Calculated properties

## Al2CaC2 in P-3m1
derived from diffusion Monte Carlo on cohesion (with LDA's fixed nodes) and from the RPA on formation and cohesion (on r2SCAN's orbitals) results
cohesive-energy deficit in the random-phase approximation (RPA): 0.33 eV atom⁻¹

## Cs3Sb2Br9 in P-3m1, (01-12) surface
r2SCAN+rVV10 results
surface formation energy: 0.19 J/m^2

## Sn2AuNb in Amm2
r2SCAN meta-GGA results
calculated band gap Eg: 0.00 eV

## Al3Ni2Y in P6/mmm
r2SCAN meta-GGA results
net magnetic moment μ: 0.00 μB/atom